First-principles data

r2SCAN meta-GGA predicts that the (1 0 2) surface plane of Cu2BeSiSe4 (I-42m) has an ionization potential of 5.23 eV. r2SCAN meta-GGA gives the (1 1 0) surface plane of beta-ZnB4O7 an ionization potential of 7.38 eV. r²SCAN+rVV10 predicts that the (01-11) surface plane of Hf2(CN2)N2 (P-3m1) has an ionization potential of 5.76 eV. r2SCAN meta-GGA gives the (0001) surface plane of Ca4N2HBr (R-3m) an ionization potential of 5.69 eV.